DFT results

Q: What does DFT (PBEsol) give for the band of the C-H stretch of CH2 bonded to C and N (the highest in wavenumber of 4 such; one mode per cell) at the reacting site after the step Si-H* + Hf(NEt2)4 → Si-Hf(NEt2)3* + HNEt2 on Si(100)-(2×1), with one H on each dimer atom (1.2 nm² cell) (remark: the product may have lower forms)?
A: The harmonic wavenumber is 2977 cm-1.

Task: estimate the rev-vdW-DF2 result for the band of the symmetric Ru-O stretch of O bonded to three Ru (4 modes per cell) on p(2×2)-O on Ru(0001) at a quarter monolayer in hcp hollows (supercell cross-section 1.0 nm²) (remark: such values missed their lab check in r2SCAN+rVV10).
Answer: harmonic wavenumber (intensity-weighted mean) 522 cm-1